Computed values

Within PBEsol ΔSCF on HSE06 geometries, a Hf atom (bonded to 6 O at 1.90 to 2.79 Å; 2.4 Å from the defect's centre; 0.9 Å into the monoclinic HfO2 from the interface) at an O vacancy (charge +2; 2.5 Å into the monoclinic HfO2 from the interface) in a stack of interface model of monoclinic HfO<sub>2</sub>(001) on a-SiO<sub>2</sub> (remark: atoms' shifts narrowly missed their lab check; one small model of the interface; the frozen core made Hf's shifts 21% too large in test molecules) is found to have a Hf 4f core-level shift relative to the same atom in the defect-free structure of 0.76 eV, an initial-state contribution to the Hf 4f core-level shift relative to the same atom without the defect of 0.74 eV and a final-state (screening) contribution to the Hf 4f binding energy shift relative to the same atom in the defect-free structure of 0.02 eV.